Relaxed structures from a DFT study of these cases:
- a 2-atom Mg cluster on α-cristobalite SiO2(101) with 4.9 F per nm²
- a single Mg adatom on α-cristobalite SiO2(101) with 4.9 F per nm²
- a 3-atom Mg cluster on α-cristobalite SiO2(101) with 4.9 F per nm²
- a 4-atom Mg cluster on α-cristobalite SiO2(101) with 4.9 F per nm²
- a 5-atom Mg cluster on α-cristobalite SiO2(101) with 4.9 F per nm²
- a 6-atom Mg cluster on α-cristobalite SiO2(101) with 4.9 F per nm²

They can include metastable forms and reference structures, such as a clean host or a free molecule. Learned potentials proposed many of the starting structures, and made any amorphous part.

A slab (F8H8Mg5O56Si32), relaxed in r2SCAN+rVV10 with the first 40 atoms held:
109
Lattice="12.8567 0 0 -2.0524 12.6918 0 0 0 26.7" pbc="T T F"
H 7.08 2.814 2
H 3.353 5.987 2
H -0.375 9.16 2
H 8.755 12.333 2
H 1.73 0.184 2.474
H 10.859 3.357 2.474
H 7.132 6.53 2.474
H 3.405 9.703 2.474
O 5.86 1.102 3.332
O 2.133 4.275 3.332
O 11.262 7.448 3.332
O 7.535 10.621 3.332
Si 6.589 2.542 3.355
Si 2.862 5.715 3.355
Si -0.866 8.888 3.355
Si 8.264 12.061 3.355
Si 2.254 0.294 3.843
O 9.267 0.518 3.774
Si 11.383 3.467 3.843
O 5.539 3.691 3.774
Si 7.656 6.64 3.843
O 1.812 6.864 3.774
Si 3.929 9.813 3.843
O 10.941 10.037 3.774
O 0 2.816 3.898
O 9.129 5.989 3.898
O 5.402 9.162 3.898
O 1.675 12.335 3.898
Si 5.232 0.017 4.345
O 2.383 1.84 4.29
Si 1.505 3.19 4.345
O 11.512 5.013 4.29
Si 10.634 6.363 4.345
O 7.785 8.186 4.29
Si 6.907 9.536 4.345
O 4.058 11.359 4.29
O 7.806 2.578 4.414
O 4.078 5.75 4.414
O 0.351 8.923 4.414
O 9.48 12.096 4.414
Si 9.104 1.718 4.848
Si 5.376 4.891 4.846
Si 1.649 8.064 4.846
Si 10.779 11.238 4.846
O 10.408 2.674 4.867
O 6.68 5.846 4.868
O 2.953 9.02 4.867
O -0.774 12.193 4.867
O 5.266 0.655 5.83
O 1.537 3.828 5.83
O 10.666 6.992 5.833
O 6.933 10.165 5.834
O 8.903 1.125 6.333
O 5.171 4.296 6.332
O 1.444 7.47 6.331
O 10.582 10.647 6.334
Si 4.709 0.372 7.317
O 0.233 2.11 7.293
Si 0.973 3.547 7.316
O 9.363 5.283 7.319
Si 10.105 6.718 7.321
O 5.634 8.456 7.322
Si 6.375 9.892 7.324
O 1.919 11.626 7.297
O 3.655 1.523 7.73
O -0.07 4.703 7.734
O 9.057 7.876 7.722
O 5.332 11.05 7.736
Si 9.508 1.279 7.827
Si 5.781 4.449 7.823
Si 2.055 7.622 7.821
Si -1.667 10.802 7.826
O 10.98 0.621 7.899
O 7.25 3.787 7.894
O 3.524 6.957 7.891
O -0.194 10.146 7.903
O 9.655 2.834 8.239
O 5.926 6.003 8.239
O 2.207 9.177 8.233
O -1.525 12.358 8.239
Si 12.49 1.002 8.298
Si 8.759 4.166 8.311
Si 5.031 7.337 8.311
Si 1.321 10.516 8.3
O 5.915 0.413 8.386
O 2.185 3.578 8.383
O 11.317 6.76 8.387
O 7.59 9.93 8.386
O 8.519 0.51 8.836
Si 3.493 2.731 8.788
O 4.794 3.674 8.834
Si -0.233 5.91 8.796
O 1.069 6.854 8.835
Si 8.896 9.081 8.786
O 10.203 10.016 8.826
Si 5.168 12.255 8.801
F 12.559 1.604 9.753
F 8.795 4.736 9.776
F 5.066 7.9 9.778
F 1.392 11.105 9.758
F 3.278 2.138 10.227
F -0.443 5.323 10.234
F 8.701 8.473 10.221
F 4.949 11.665 10.235
Mg -0.709 12.363 12.187
Mg 11.111 9.583 12.383
Mg 8.903 11.972 12.39
Mg 1.105 10.21 13.737
Mg -1.761 11.33 14.758

A slab (F8H8Mg5O56Si32), relaxed in r2SCAN+rVV10 with the first 40 atoms held:
109
Lattice="12.8567 0 0 -2.0524 12.6918 0 0 0 26.7" pbc="T T F"
H 7.08 2.814 2
H 3.353 5.987 2
H -0.375 9.16 2
H 8.755 12.333 2
H 1.73 0.184 2.474
H 10.859 3.357 2.474
H 7.132 6.53 2.474
H 3.405 9.703 2.474
O 5.86 1.102 3.332
O 2.133 4.275 3.332
O 11.262 7.448 3.332
O 7.535 10.621 3.332
Si 6.589 2.542 3.355
Si 2.862 5.715 3.355
Si -0.866 8.888 3.355
Si 8.264 12.061 3.355
Si 2.254 0.294 3.843
O 9.267 0.518 3.774
Si 11.383 3.467 3.843
O 5.539 3.691 3.774
Si 7.656 6.64 3.843
O 1.812 6.864 3.774
Si 3.929 9.813 3.843
O 10.941 10.037 3.774
O 0 2.816 3.898
O 9.129 5.989 3.898
O 5.402 9.162 3.898
O 1.675 12.335 3.898
Si 5.232 0.017 4.345
O 2.383 1.84 4.29
Si 1.505 3.19 4.345
O 11.512 5.013 4.29
Si 10.634 6.363 4.345
O 7.785 8.186 4.29
Si 6.907 9.536 4.345
O 4.058 11.359 4.29
O 7.806 2.578 4.414
O 4.078 5.75 4.414
O 0.351 8.923 4.414
O 9.48 12.096 4.414
Si 9.104 1.718 4.848
Si 5.376 4.891 4.846
Si 1.649 8.064 4.846
Si 10.779 11.238 4.846
O 10.408 2.674 4.867
O 6.68 5.846 4.867
O 2.953 9.02 4.867
O -0.773 12.193 4.867
O 5.265 0.653 5.831
O 1.536 3.828 5.831
O 10.667 6.992 5.833
O 6.933 10.165 5.834
O 8.904 1.125 6.333
O 5.171 4.296 6.332
O 1.444 7.47 6.332
O 10.581 10.648 6.333
Si 4.708 0.373 7.318
O 0.234 2.109 7.293
Si 0.974 3.546 7.316
O 9.361 5.282 7.317
Si 10.104 6.717 7.32
O 5.631 8.457 7.322
Si 6.373 9.892 7.323
O 1.916 11.627 7.302
O 3.655 1.525 7.729
O -0.071 4.703 7.734
O 9.055 7.875 7.72
O 5.332 11.052 7.734
Si 9.508 1.28 7.827
Si 5.78 4.449 7.823
Si 2.054 7.622 7.823
Si -1.668 10.802 7.826
O 10.98 0.622 7.9
O 7.25 3.788 7.895
O 3.522 6.957 7.894
O -0.197 10.145 7.904
O 9.655 2.836 8.239
O 5.926 6.004 8.238
O 2.205 9.177 8.236
O -1.527 12.358 8.242
Si 12.49 1.003 8.301
Si 8.758 4.167 8.311
Si 5.03 7.337 8.311
Si 1.318 10.515 8.302
O 5.914 0.414 8.387
O 2.184 3.579 8.384
O 11.314 6.758 8.388
O 7.587 9.929 8.386
O 8.519 0.511 8.835
Si 3.492 2.732 8.789
O 4.793 3.676 8.834
Si -0.235 5.91 8.796
O 1.066 6.854 8.835
Si 8.895 9.081 8.782
O 10.201 10.016 8.824
Si 5.168 12.256 8.801
F 12.561 1.607 9.754
F 8.796 4.739 9.775
F 5.068 7.9 9.778
F 1.383 11.101 9.763
F 3.279 2.136 10.226
F -0.445 5.322 10.233
F 8.701 8.473 10.22
F 4.951 11.664 10.234
Mg -0.665 12.13 12.214
Mg 8.924 12.084 12.332
Mg 10.851 9.489 12.449
Mg 0.861 9.847 13.881
Mg 10.956 11.301 14.773

A slab (F8H8Mg5O56Si32), relaxed in r2SCAN+rVV10 with the first 40 atoms held:
109
Lattice="12.8567 0 0 -2.0524 12.6918 0 0 0 26.7" pbc="T T F"
H 7.08 2.814 2
H 3.353 5.987 2
H -0.375 9.16 2
H 8.755 12.333 2
H 1.73 0.184 2.474
H 10.859 3.357 2.474
H 7.132 6.53 2.474
H 3.405 9.703 2.474
O 5.86 1.102 3.332
O 2.133 4.275 3.332
O 11.262 7.448 3.332
O 7.535 10.621 3.332
Si 6.589 2.542 3.355
Si 2.862 5.715 3.355
Si -0.866 8.888 3.355
Si 8.264 12.061 3.355
Si 2.254 0.294 3.843
O 9.267 0.518 3.774
Si 11.383 3.467 3.843
O 5.539 3.691 3.774
Si 7.656 6.64 3.843
O 1.812 6.864 3.774
Si 3.929 9.813 3.843
O 10.941 10.037 3.774
O 0 2.816 3.898
O 9.129 5.989 3.898
O 5.402 9.162 3.898
O 1.675 12.335 3.898
Si 5.232 0.017 4.345
O 2.383 1.84 4.29
Si 1.505 3.19 4.345
O 11.512 5.013 4.29
Si 10.634 6.363 4.345
O 7.785 8.186 4.29
Si 6.907 9.536 4.345
O 4.058 11.359 4.29
O 7.806 2.578 4.414
O 4.078 5.75 4.414
O 0.351 8.923 4.414
O 9.48 12.096 4.414
Si 9.105 1.719 4.846
Si 5.376 4.891 4.848
Si 1.649 8.064 4.847
Si 10.778 11.237 4.847
O 10.409 2.675 4.868
O 6.68 5.847 4.867
O 2.953 9.02 4.868
O -0.774 12.192 4.867
O 5.258 0.647 5.834
O 1.54 3.828 5.83
O 10.665 7 5.831
O 6.939 10.166 5.833
O 8.906 1.127 6.333
O 5.176 4.297 6.334
O 1.444 7.468 6.332
O 10.573 10.643 6.332
Si 4.7 0.373 7.323
O 0.243 2.107 7.294
Si 0.981 3.545 7.316
O 9.361 5.284 7.296
Si 10.103 6.72 7.317
O 5.637 8.455 7.319
Si 6.379 9.891 7.321
O 1.907 11.629 7.323
O 3.656 1.532 7.735
O -0.072 4.696 7.729
O 9.06 7.877 7.735
O 5.329 11.048 7.723
Si 9.515 1.283 7.825
Si 5.781 4.452 7.828
Si 2.054 7.621 7.823
Si -1.672 10.795 7.822
O 10.987 0.626 7.903
O 7.252 3.792 7.9
O 3.524 6.96 7.893
O -0.204 10.13 7.891
O 9.657 2.839 8.239
O 5.929 6.007 8.24
O 2.199 9.175 8.239
O -1.521 12.35 8.234
Si 12.502 0.997 8.298
Si 8.762 4.175 8.301
Si 5.032 7.339 8.311
Si 1.304 10.509 8.312
O 5.914 0.413 8.386
O 2.187 3.585 8.387
O 11.315 6.752 8.383
O 7.589 9.934 8.387
O 8.527 0.499 8.826
Si 3.493 2.736 8.801
O 4.792 3.682 8.836
Si -0.234 5.904 8.789
O 1.067 6.846 8.834
Si 8.896 9.085 8.798
O 10.198 10.028 8.836
Si 5.169 12.256 8.783
F 12.573 1.589 9.756
F 8.829 4.773 9.757
F 5.068 7.909 9.776
F 1.34 11.073 9.779
F 3.277 2.145 10.235
F -0.448 5.308 10.226
F 8.685 8.498 10.235
F 4.973 11.652 10.222
Mg 10.525 2.64 12.162
Mg 7.142 12.687 12.433
Mg 7.283 2.603 12.512
Mg 12.169 0.298 13.646
Mg 9.489 1.747 14.785

A slab (F8H8Mg5O56Si32), relaxed in r2SCAN+rVV10 with the first 40 atoms held:
109
Lattice="12.8567 0 0 -2.0524 12.6918 0 0 0 26.7" pbc="T T F"
H 7.08 2.814 2
H 3.353 5.987 2
H -0.375 9.16 2
H 8.755 12.333 2
H 1.73 0.184 2.474
H 10.859 3.357 2.474
H 7.132 6.53 2.474
H 3.405 9.703 2.474
O 5.86 1.102 3.332
O 2.133 4.275 3.332
O 11.262 7.448 3.332
O 7.535 10.621 3.332
Si 6.589 2.542 3.355
Si 2.862 5.715 3.355
Si -0.866 8.888 3.355
Si 8.264 12.061 3.355
Si 2.254 0.294 3.843
O 9.267 0.518 3.774
Si 11.383 3.467 3.843
O 5.539 3.691 3.774
Si 7.656 6.64 3.843
O 1.812 6.864 3.774
Si 3.929 9.813 3.843
O 10.941 10.037 3.774
O 0 2.816 3.898
O 9.129 5.989 3.898
O 5.402 9.162 3.898
O 1.675 12.335 3.898
Si 5.232 0.017 4.345
O 2.383 1.84 4.29
Si 1.505 3.19 4.345
O 11.512 5.013 4.29
Si 10.634 6.363 4.345
O 7.785 8.186 4.29
Si 6.907 9.536 4.345
O 4.058 11.359 4.29
O 7.806 2.578 4.414
O 4.078 5.75 4.414
O 0.351 8.923 4.414
O 9.48 12.096 4.414
Si 9.104 1.719 4.846
Si 5.376 4.891 4.845
Si 1.65 8.065 4.847
Si 10.778 11.238 4.845
O 10.408 2.673 4.866
O 6.68 5.846 4.865
O 2.953 9.02 4.864
O -0.774 12.192 4.865
O 5.262 0.651 5.832
O 1.537 3.82 5.832
O 10.659 6.991 5.834
O 6.94 10.169 5.831
O 8.901 1.124 6.331
O 5.173 4.296 6.33
O 1.457 7.475 6.335
O 10.576 10.645 6.33
Si 4.707 0.373 7.32
O 0.237 2.11 7.314
Si 0.979 3.546 7.32
O 9.364 5.281 7.322
Si 10.106 6.716 7.324
O 5.646 8.453 7.305
Si 6.384 9.89 7.319
O 1.914 11.629 7.305
O 3.664 1.53 7.736
O -0.07 4.702 7.722
O 9.06 7.872 7.736
O 5.337 11.045 7.732
Si 9.51 1.277 7.821
Si 5.782 4.449 7.82
Si 2.059 7.628 7.831
Si -1.669 10.798 7.819
O 10.982 0.619 7.889
O 7.252 3.787 7.886
O 3.533 6.975 7.904
O -0.199 10.141 7.885
O 9.653 2.83 8.236
O 5.932 6.003 8.229
O 2.199 9.184 8.241
O -1.527 12.352 8.235
Si 12.489 0.995 8.306
Si 8.758 4.163 8.31
Si 5.046 7.341 8.304
Si 1.309 10.519 8.304
O 5.921 0.406 8.382
O 2.191 3.583 8.383
O 11.321 6.755 8.383
O 7.596 9.928 8.383
O 8.526 0.502 8.832
Si 3.496 2.736 8.798
O 4.798 3.679 8.833
Si -0.231 5.904 8.79
O 1.072 6.841 8.826
Si 8.9 9.079 8.795
O 10.204 10.021 8.828
Si 5.173 12.25 8.794
F 12.529 1.568 9.77
F 8.791 4.726 9.777
F 5.123 7.92 9.766
F 1.343 11.119 9.758
F 3.286 2.149 10.234
F -0.446 5.292 10.217
F 8.695 8.5 10.236
F 4.967 11.661 10.232
Mg 10.896 11.255 12.261
Mg 3.457 8.741 12.532
Mg 0.429 9.089 12.567
Mg 1.659 6.304 12.749
Mg 1.889 8.22 15.079

A slab (F8H8Mg5O56Si32), relaxed in r2SCAN+rVV10 with the first 40 atoms held:
109
Lattice="12.8567 0 0 -2.0524 12.6918 0 0 0 26.7" pbc="T T F"
H 7.08 2.814 2
H 3.353 5.987 2
H -0.375 9.16 2
H 8.755 12.333 2
H 1.73 0.184 2.474
H 10.859 3.357 2.474
H 7.132 6.53 2.474
H 3.405 9.703 2.474
O 5.86 1.102 3.332
O 2.133 4.275 3.332
O 11.262 7.448 3.332
O 7.535 10.621 3.332
Si 6.589 2.542 3.355
Si 2.862 5.715 3.355
Si -0.866 8.888 3.355
Si 8.264 12.061 3.355
Si 2.254 0.294 3.843
O 9.267 0.518 3.774
Si 11.383 3.467 3.843
O 5.539 3.691 3.774
Si 7.656 6.64 3.843
O 1.812 6.864 3.774
Si 3.929 9.813 3.843
O 10.941 10.037 3.774
O 0 2.816 3.898
O 9.129 5.989 3.898
O 5.402 9.162 3.898
O 1.675 12.335 3.898
Si 5.232 0.017 4.345
O 2.383 1.84 4.29
Si 1.505 3.19 4.345
O 11.512 5.013 4.29
Si 10.634 6.363 4.345
O 7.785 8.186 4.29
Si 6.907 9.536 4.345
O 4.058 11.359 4.29
O 7.806 2.578 4.414
O 4.078 5.75 4.414
O 0.351 8.923 4.414
O 9.48 12.096 4.414
Si 9.103 1.719 4.846
Si 5.376 4.892 4.846
Si 1.649 8.065 4.844
Si 10.778 11.238 4.847
O 10.408 2.672 4.865
O 6.68 5.846 4.865
O 2.953 9.019 4.865
O -0.774 12.192 4.864
O 5.264 0.648 5.833
O 1.535 3.812 5.836
O 10.659 6.987 5.836
O 6.943 10.17 5.831
O 8.898 1.124 6.33
O 5.171 4.303 6.333
O 1.445 7.475 6.33
O 10.577 10.645 6.332
Si 4.693 0.355 7.313
O 0.223 2.094 7.304
Si 0.97 3.527 7.32
O 9.361 5.263 7.308
Si 10.101 6.7 7.322
O 5.642 8.428 7.266
Si 6.376 9.869 7.31
O 1.898 11.61 7.272
O 3.648 1.507 7.734
O -0.076 4.684 7.727
O 9.054 7.853 7.737
O 5.32 11.014 7.729
Si 9.495 1.266 7.826
Si 5.77 4.441 7.829
Si 2.045 7.619 7.823
Si -1.687 10.792 7.83
O 10.966 0.609 7.902
O 7.242 3.787 7.898
O 3.52 6.968 7.894
O -0.214 10.136 7.908
Si 12.476 0.989 8.31
O 9.634 2.816 8.256
Si 8.752 4.159 8.311
O 5.911 5.994 8.257
Si 5.034 7.338 8.285
O 2.185 9.172 8.251
Si 1.3 10.512 8.289
O -1.543 12.344 8.252
O 5.897 0.369 8.388
O 2.176 3.555 8.39
O 11.311 6.732 8.387
O 7.573 9.896 8.389
O 8.505 0.479 8.822
Si 3.485 2.712 8.801
O 4.788 3.653 8.827
Si -0.239 5.885 8.794
O 1.062 6.83 8.819
Si 8.887 9.059 8.8
O 10.178 10.015 8.828
Si 5.157 12.221 8.789
F 5.097 7.972 9.727
F 1.38 11.13 9.738
F 12.52 1.574 9.768
F 8.794 4.742 9.77
F 3.287 2.109 10.232
F -0.44 5.283 10.227
F 8.68 8.472 10.237
F 4.959 11.629 10.228
Mg 2.895 6.249 12.035
Mg 0.19 8.605 12.122
Mg 3.312 9.432 12.725
Mg 5.712 7.385 13.018
Mg 0.966 11.55 13.038

A slab (F8H8Mg5O56Si32), relaxed in r2SCAN+rVV10 with the first 40 atoms held:
109
Lattice="12.8567 0 0 -2.0524 12.6918 0 0 0 26.7" pbc="T T F"
H 7.08 2.814 2
H 3.353 5.987 2
H -0.375 9.16 2
H 8.755 12.333 2
H 1.73 0.184 2.474
H 10.859 3.357 2.474
H 7.132 6.53 2.474
H 3.405 9.703 2.474
O 5.86 1.102 3.332
O 2.133 4.275 3.332
O 11.262 7.448 3.332
O 7.535 10.621 3.332
Si 6.589 2.542 3.355
Si 2.862 5.715 3.355
Si -0.866 8.888 3.355
Si 8.264 12.061 3.355
Si 2.254 0.294 3.843
O 9.267 0.518 3.774
Si 11.383 3.467 3.843
O 5.539 3.691 3.774
Si 7.656 6.64 3.843
O 1.812 6.864 3.774
Si 3.929 9.813 3.843
O 10.941 10.037 3.774
O 0 2.816 3.898
O 9.129 5.989 3.898
O 5.402 9.162 3.898
O 1.675 12.335 3.898
Si 5.232 0.017 4.345
O 2.383 1.84 4.29
Si 1.505 3.19 4.345
O 11.512 5.013 4.29
Si 10.634 6.363 4.345
O 7.785 8.186 4.29
Si 6.907 9.536 4.345
O 4.058 11.359 4.29
O 7.806 2.578 4.414
O 4.078 5.75 4.414
O 0.351 8.923 4.414
O 9.48 12.096 4.414
Si 9.104 1.719 4.845
Si 5.377 4.893 4.845
Si 1.649 8.065 4.847
Si 10.778 11.238 4.845
O 10.408 2.673 4.866
O 6.68 5.847 4.865
O 2.953 9.02 4.865
O -0.774 12.192 4.866
O 5.264 0.641 5.835
O 1.529 3.812 5.837
O 10.669 6.997 5.831
O 6.936 10.167 5.833
O 8.896 1.127 6.33
O 5.18 4.303 6.332
O 1.448 7.474 6.333
O 10.571 10.644 6.33
Si 4.69 0.356 7.315
O 0.215 2.095 7.306
Si 0.963 3.529 7.321
O 9.358 5.263 7.269
Si 10.099 6.7 7.31
O 5.619 8.44 7.276
Si 6.364 9.875 7.313
O 1.892 11.614 7.297
O 3.641 1.512 7.715
O -0.078 4.688 7.734
O 9.045 7.85 7.724
O 5.322 11.032 7.733
Si 9.494 1.273 7.825
Si 5.772 4.45 7.83
Si 2.038 7.623 7.832
Si -1.69 10.79 7.826
O 10.961 0.609 7.904
O 7.246 3.799 7.917
O 3.51 6.967 7.913
O -0.22 10.131 7.906
O 9.641 2.826 8.245
Si 12.471 0.988 8.311
Si 8.764 4.17 8.293
O 5.908 6.005 8.253
Si 5.022 7.346 8.302
O 2.182 9.177 8.25
Si 1.291 10.512 8.307
O -1.55 12.341 8.252
O 5.892 0.385 8.392
O 2.169 3.553 8.393
O 11.293 6.726 8.391
O 7.568 9.894 8.388
O 8.5 0.5 8.827
Si 3.482 2.712 8.786
O 4.784 3.652 8.816
Si -0.247 5.891 8.8
O 1.04 6.852 8.828
Si 8.881 9.055 8.786
O 10.175 10.006 8.825
Si 5.154 12.238 8.795
F 8.851 4.785 9.742
F 5.109 7.973 9.744
F 12.519 1.571 9.769
F 1.34 11.104 9.763
F 3.296 2.095 10.217
F -0.453 5.301 10.235
F 8.68 8.457 10.224
F 4.958 11.653 10.234
Mg 3.627 5.513 12.158
Mg 6.899 5.825 12.182
Mg 5.802 3.078 12.499
Mg 8.505 3.824 14.059
Mg 5.607 5.019 14.71

A slab (F8H8Mg5O56Si32), relaxed in r2SCAN+rVV10 with the first 40 atoms held:
109
Lattice="12.8567 0 0 -2.0524 12.6918 0 0 0 26.7" pbc="T T F"
H 7.08 2.814 2
H 3.353 5.987 2
H -0.375 9.16 2
H 8.755 12.333 2
H 1.73 0.184 2.474
H 10.859 3.357 2.474
H 7.132 6.53 2.474
H 3.405 9.703 2.474
O 5.86 1.102 3.332
O 2.133 4.275 3.332
O 11.262 7.448 3.332
O 7.535 10.621 3.332
Si 6.589 2.542 3.355
Si 2.862 5.715 3.355
Si -0.866 8.888 3.355
Si 8.264 12.061 3.355
Si 2.254 0.294 3.843
O 9.267 0.518 3.774
Si 11.383 3.467 3.843
O 5.539 3.691 3.774
Si 7.656 6.64 3.843
O 1.812 6.864 3.774
Si 3.929 9.813 3.843
O 10.941 10.037 3.774
O 0 2.816 3.898
O 9.129 5.989 3.898
O 5.402 9.162 3.898
O 1.675 12.335 3.898
Si 5.232 0.017 4.345
O 2.383 1.84 4.29
Si 1.505 3.19 4.345
O 11.512 5.013 4.29
Si 10.634 6.363 4.345
O 7.785 8.186 4.29
Si 6.907 9.536 4.345
O 4.058 11.359 4.29
O 7.806 2.578 4.414
O 4.078 5.75 4.414
O 0.351 8.923 4.414
O 9.48 12.096 4.414
Si 9.103 1.718 4.847
Si 5.376 4.892 4.845
Si 1.649 8.065 4.845
Si 10.779 11.238 4.846
O 10.407 2.673 4.865
O 6.68 5.846 4.865
O 2.953 9.019 4.865
O -0.774 12.193 4.864
O 5.266 0.653 5.83
O 1.534 3.824 5.832
O 10.664 6.989 5.834
O 6.931 10.161 5.836
O 8.903 1.127 6.333
O 5.171 4.297 6.33
O 1.444 7.47 6.33
O 10.585 10.648 6.333
Si 4.704 0.365 7.314
O 0.224 2.106 7.289
Si 0.969 3.541 7.315
O 9.356 5.279 7.314
Si 10.1 6.714 7.319
O 5.627 8.451 7.318
Si 6.371 9.886 7.324
O 1.913 11.62 7.286
O 3.652 1.517 7.726
O -0.073 4.699 7.732
O 9.052 7.872 7.718
O 5.329 11.046 7.733
Si 9.501 1.279 7.829
Si 5.774 4.448 7.824
Si 2.049 7.622 7.822
Si -1.671 10.801 7.828
O 10.974 0.623 7.902
O 7.244 3.789 7.896
O 3.517 6.957 7.894
O -0.198 10.148 7.908
O 9.646 2.834 8.242
O 5.917 6 8.242
O 2.199 9.176 8.234
O -1.534 12.357 8.241
Si 12.484 1.002 8.3
Si 8.753 4.167 8.311
Si 5.025 7.336 8.312
Si 1.318 10.517 8.298
O 5.908 0.401 8.385
O 2.178 3.567 8.383
O 11.309 6.751 8.387
O 7.584 9.918 8.387
O 8.509 0.508 8.831
Si 3.487 2.723 8.787
O 4.785 3.669 8.829
Si -0.239 5.905 8.795
O 1.06 6.851 8.83
Si 8.892 9.074 8.786
O 10.196 10.011 8.82
Si 5.163 12.248 8.801
F 12.557 1.612 9.751
F 8.792 4.743 9.773
F 5.062 7.903 9.777
F 1.4 11.115 9.752
F 3.279 2.128 10.225
F -0.443 5.318 10.233
F 8.7 8.461 10.219
F 4.949 11.658 10.234
Mg -0.671 12.312 12.227
Mg 11.152 9.533 12.402
Mg 8.944 11.916 12.381
Mg 1.118 10.165 13.803
Mg -1.757 11.273 14.774

A slab (F8H8Mg5O56Si32), relaxed in r2SCAN+rVV10 with the first 40 atoms held:
109
Lattice="12.8567 0 0 -2.0524 12.6918 0 0 0 26.7" pbc="T T F"
H 7.08 2.814 2
H 3.353 5.987 2
H -0.375 9.16 2
H 8.755 12.333 2
H 1.73 0.184 2.474
H 10.859 3.357 2.474
H 7.132 6.53 2.474
H 3.405 9.703 2.474
O 5.86 1.102 3.332
O 2.133 4.275 3.332
O 11.262 7.448 3.332
O 7.535 10.621 3.332
Si 6.589 2.542 3.355
Si 2.862 5.715 3.355
Si -0.866 8.888 3.355
Si 8.264 12.061 3.355
Si 2.254 0.294 3.843
O 9.267 0.518 3.774
Si 11.383 3.467 3.843
O 5.539 3.691 3.774
Si 7.656 6.64 3.843
O 1.812 6.864 3.774
Si 3.929 9.813 3.843
O 10.941 10.037 3.774
O 0 2.816 3.898
O 9.129 5.989 3.898
O 5.402 9.162 3.898
O 1.675 12.335 3.898
Si 5.232 0.017 4.345
O 2.383 1.84 4.29
Si 1.505 3.19 4.345
O 11.512 5.013 4.29
Si 10.634 6.363 4.345
O 7.785 8.186 4.29
Si 6.907 9.536 4.345
O 4.058 11.359 4.29
O 7.806 2.578 4.414
O 4.078 5.75 4.414
O 0.351 8.923 4.414
O 9.48 12.096 4.414
Si 9.104 1.718 4.847
Si 5.376 4.891 4.845
Si 1.649 8.065 4.845
Si 10.779 11.238 4.846
O 10.407 2.674 4.865
O 6.68 5.846 4.866
O 2.953 9.019 4.866
O -0.774 12.193 4.865
O 5.265 0.651 5.831
O 1.534 3.825 5.831
O 10.664 6.989 5.834
O 6.931 10.161 5.835
O 8.903 1.126 6.333
O 5.171 4.297 6.33
O 1.444 7.471 6.33
O 10.584 10.648 6.333
Si 4.704 0.368 7.316
O 0.227 2.105 7.288
Si 0.969 3.541 7.315
O 9.355 5.279 7.312
Si 10.1 6.713 7.319
O 5.624 8.453 7.317
Si 6.369 9.887 7.323
O 1.913 11.622 7.294
O 3.653 1.521 7.725
O -0.073 4.699 7.732
O 9.051 7.871 7.718
O 5.328 11.047 7.732
Si 9.504 1.279 7.829
Si 5.774 4.448 7.823
Si 2.048 7.622 7.823
Si -1.672 10.802 7.827
O 10.976 0.624 7.901
O 7.244 3.788 7.896
O 3.517 6.957 7.895
O -0.199 10.147 7.906
O 9.647 2.834 8.241
O 5.918 6.002 8.24
O 2.199 9.176 8.236
O -1.532 12.357 8.242
Si 12.486 1.003 8.302
Si 8.753 4.167 8.31
Si 5.024 7.336 8.312
Si 1.315 10.516 8.301
O 5.909 0.405 8.386
O 2.179 3.57 8.383
O 11.308 6.751 8.387
O 7.581 9.918 8.387
O 8.511 0.509 8.831
Si 3.487 2.725 8.788
O 4.785 3.672 8.83
Si -0.24 5.904 8.796
O 1.059 6.851 8.831
Si 8.892 9.074 8.783
O 10.195 10.011 8.819
Si 5.164 12.25 8.8
F 12.56 1.614 9.75
F 8.793 4.744 9.771
F 5.064 7.903 9.776
F 1.389 11.109 9.758
F 3.28 2.128 10.225
F -0.445 5.317 10.233
F 8.701 8.461 10.218
F 4.949 11.659 10.234
Mg -0.633 12.095 12.233
Mg 8.957 12.026 12.332
Mg 10.902 9.446 12.455
Mg 0.894 9.826 13.907
Mg 10.982 11.252 14.778
